When Ta2NbMoCo12 [Imm2] is calculated with r2SCAN (remark: doubtful: it includes the strain energy of another functional's geometry), the energy of mixing from TaNbCo6 and TaMoCo6 in the P-6m2 structure is 16.98 meV/atom.